DFT results

gas-phase dissociation WF6(NHMe2)⁺ (in loosely held pieces) → WF5(NHMe2) + F⁺ by ωB97M-V//ωB97X-D3(BJ) (remark: not checked against measurements) => D(0 K) 12.64 eV
gas-phase dissociation NiPr⁺ (rearranged) → (CH3)2CN⁺ (rearranged) + H, parent molecule: isopropylnitrene by ωB97M-V//ωB97X-D3(BJ) (remark: not checked against measurements) => D(0 K) 0.97 eV
gas-phase bond cleavage in SiH₂ClBr⁻ yielding SiH₂Br + Cl⁻ by ωB97M-V//ωB97X-D3(BJ) (remark: not checked against measurements) => D(0 K) 1.61 eV
gas-phase dissociation CH2NMe2⁻ → NMe2 + CH2⁻, parent molecule: dimethylaminomethyl radical by ωB97M-V//ωB97X-D3(BJ) (remark: not checked against measurements; the ion is at best metastable) => D(0 K) 3.15 eV
Ga(NH₃)⁺ + H dissociation pathway of isolated GaH(NH₃)⁺ by ωB97M-V//ωB97X-D3(BJ) (remark: not checked against measurements) => D(0 K) 0.75 eV
gas-phase decomposition of the AlO(OH)⁻ anion to OH⁻ and neutral AlO by ωB97M-V//ωB97X-D3(BJ) (remark: not checked against measurements) => D(0 K) 4.22 eV
the gas-phase dissociation [(AlF3)2]⁻ (rearranged) → AlF3⁻ + AlF3 by ωB97M-V//ωB97X-D3(BJ) (remark: not checked against measurements) => D(0 K) 2.33 eV
gas-phase bond cleavage in GeFCl₃⁻ yielding GeCl₃ + F⁻ by ωB97M-V//ωB97X-D3(BJ) (remark: not checked against measurements) => D(0 K) 3.64 eV
gas-phase bond cleavage in MoHF₄⁻ yielding MoHF₃ + F⁻ by ωB97M-V//ωB97X-D3(BJ) (remark: not checked against measurements) => D(0 K) 3.67 eV
gas-phase dissociation InMe2(hfac)⁻ → InMe(hfac)⁻ + CH3, hfac: hexafluoroacetylacetonato by ωB97M-V//ωB97X-D3(BJ) (remark: not checked against measurements) => D(0 K) 2.24 eV
the gas-phase dissociation WF5(NEtMe)⁺ → WF4(NEtMe) + F⁺ by ωB97M-V//ωB97X-D3(BJ) (remark: not checked against measurements; the ion is at best metastable) => D(0 K) 12.75 eV
gas-phase dissociation Rh(allyl)2⁺ → Rh(allyl) + allyl⁺ by ωB97M-V//ωB97X-D3(BJ) (remark: not checked against measurements) => D(0 K) 4.23 eV
bond scission of PbBr⁺ in vacuum leading to separated Pb⁺ and Br by ωB97M-V//ωB97X-D3(BJ) (remark: not checked against measurements) => D(0 K) 2.34 eV
the gas-phase dissociation GaH3(C2H4)⁺ (rearranged) → GaH2(C2H4) + H⁺ by ωB97M-V//ωB97X-D3(BJ) (remark: not checked against measurements) => D(0 K) 8.48 eV
gas-phase bond cleavage in HfOI₂⁻ yielding HfOI + I⁻ by ωB97M-V//ωB97X-D3(BJ) (remark: not checked against measurements) => D(0 K) 2.92 eV
the gas-phase dissociation SiHF2I⁻ → SiF2I⁻ + H by ωB97M-V//ωB97X-D3(BJ) (remark: not checked against measurements) => D(0 K) 1.42 eV